Calculated properties

| Compound | System | Theory | d(Zn–O) to the closest O atom [Å] | Zn–O stretching force constant for the nearest O atom [eV/Å²] | 2nd to 3rd shortest Zn–O interatomic distance [Å] | Zn–O stretching force constant for the 2nd to 3rd nearest O atoms [eV/Å²] | Zn–O distance (4th nearest O atom) [Å] | Bond-stretching force constant k between Zn and its 4th closest O atom [eV/Å²] |
|---|---|---|---|---|---|---|---|---|
| monoclinic Ga₂O₃ | zinc interstitial defect (Znᵢ), in the q = +2 charge state | r²SCAN | 1.84 | 14.9 | 1.92 | 8.7 | 2.22 | 1.0 |